Simulation summary

Compound	Space group	Theory	Theoretical hydrostatic deformation potential of the lowest direct gap (dE_g^dir/dlnV) [eV]
CuLuPbS3	No. 63	r2SCAN+rVV10	-0.77